Simulation summary

Compound, Symmetry, System, Theory, Remark, Core-level O 1s binding-energy shift (relative to the same site in the perfect crystal) [eV], Core-level O 1s binding-energy shift (relative to the mean over O's sites in the perfect crystal) [eV]
InGaZnO4, P2/m, "Sn on In's site next to interstitial O, Ga and Zn ordered in rows, charge +1, on the In site with 6 O at 2.15 to 2.21 Å and the O site with 1 Ga at 1.94 Å and 3 In at 2.21 to 2.23 Å, atom: O with 1 O at 1.45 Å, 1 Sn at 2.06 Å and 1 In at 2.14 Å, bonded to the defect's own O", PBEsol ΔSCF on r2SCAN geometries, such values missed their lab check, 2.32, 2.20